Calculated properties

rutile SnO2, Fe hopping between interstitial positions, path: the lowest for long-range travel along one line, charge +3; PBEsol (remark: the supercell may bias an open shell's anisotropy; not checked against measurements); slope of the migration barrier with tensile biaxial strain in the (001) plane -27 meV/%; slope of the migration barrier with tensile strain under uniaxial stress along [100] -5 meV/%